Simulation summary

formula; system; theory; remark; result
bare monoclinic HfO2(-111); one impact of a neutral 25 eV Cl atom, incident along the normal, on a line that passes 0.80 Å from O 1.2 Å below the top and 1.59 Å from Hf 1.2 Å below the top, slab at 0 K, depths below the host's highest atom, negative above it; r²SCAN molecular dynamics; one trajectory, not a mean; "rise in potential energy 31.2 fs into the simulation 12.62 eV; rise in potential energy 40.4 fs into the simulation 8.19 eV; rise in potential energy 90.2 fs into the simulation 13.35 eV; rise in potential energy 116.6 fs into the simulation 14.00 eV; rise in potential energy 140.2 fs into the simulation 12.83 eV; rise in potential energy 203.8 fs into the simulation 11.97 eV"
(101) surface of α-cristobalite SiO₂ with 4.9 F/nm²; ligand transfer F* + AlCl3 → Cl* + AlFCl2, which hands Cl to a top Si atom (originally bonded to 3 O and 1 F), 1.63 nm² slab cell; HSE06-D3(BJ)//r²SCAN+rVV10; not checked against measurements; "adsorption energy before reaction (negative if bound) -0.74 eV; E_rxn, isolated reactants to isolated products 0.26 eV; E(adsorbed products) − E(separated reactants) -0.55 eV; desorption energy of the gaseous reaction product 0.81 eV"
clean GaAs(001)(2×4)-β2; "reaction SiH4(g) → SiH3* + H* (dissociative adsorption; SiH3 goes to the As atom and H to the Ga atom) at a threefold atom at the trench's edge and the dimer atom that it bears (bare Ga and bare As), in-plane supercell area 2.55 nm²"; RPBE//r²SCAN+rVV10; r2SCAN+rVV10 missed its lab check on barriers; "transition-state energy relative to the adsorbed state 1.06 eV; E_TS relative to separated reactants 1.18 eV; reverse barrier 1.29 eV; max(E_j − E_i) over all states i and later states j of the reaction path 1.18 eV"
180° domain wall on the (101̄0) plane in wurtzite ZnO; IDB* model of the zigzag inversion domain boundary, ε_11 = ε_22 = -2% (3 = polar axis); r²SCAN+rVV10; -; "d_mean(Zn) inside a domain 1.954 Å; mean Zn bond length at the domain wall 1.950 Å; mean Zn bond length at the transition state for domain-wall motion 1.944 Å"
sapphire (alumina); C on the Al site, charge 0, spin 1/2, about C3 symmetry, nucleus: O with 4 Al at 1.85 to 2.00 Å, 3.86 Å from the atom with the most spin, mean of 3 alike; r²SCAN on HSE06 geometries; in a test radical the isotropic part was over 25% off the all-electron value; "¹⁷O isotropic hyperfine coupling constant -7.34 MHz; anisotropic ¹⁷O hyperfine coupling constant b (A∥ = a + 2b) -0.81 MHz"
amorphous In-Ga oxide (In:Ga = 3:1); "O atom (bonded to 2 In and 1 Ga; 3.73 Å from the defect) at an O vacancy (charge 0; the missing O was bonded to 1 In and 2 Ga; nearest metals Ga at 2.0 Å, In at 2.0 Å, Ga at 2.7 Å, Ga at 3.2 Å and In at 3.5 Å)"; r2SCAN; "not checked against measurements; a learned potential made the glass; with the core hole its sign may differ"; "initial-state O 1s core-level binding energy shift relative to the O average in the defect-free film -0.11 eV; initial-state O 1s core-level binding energy shift relative to the same atom in the defect-free structure 0.05 eV"
AlCl₃ + (CH₃)₂NNH₂ → Al(CH₃N(CH₃)NH)Cl₂ + HCl (protonolysis, gas phase); -; collision-limit rate theory on ωB97M-V//ωB97X-D3(BJ); "this method missed its lab check on rates; no saddle was found, and the real rate may be far lower; the pair may be trapped as a complex"; "upper bound on log10(k_∞/cm³ molecule⁻¹ s⁻¹) at 100 °C -14.5; upper bound on log10(k_∞/cm³ molecule⁻¹ s⁻¹) at 200 °C -13.6; upper bound on log10(k_∞/cm³ molecule⁻¹ s⁻¹) at 300 °C -13.0; upper bound on log10(k_∞/cm³ molecule⁻¹ s⁻¹) at 400 °C -12.6"
gaseous SnH(SiH3)⁻; doublet, anion of: hydrido(silyl)tin; ωB97X-D3(BJ); -; "centre-to-ligand Sn–H distance 1.790 Å; tin–silicon distance 2.596 Å; H–Sn–Si valence angle 90 degrees"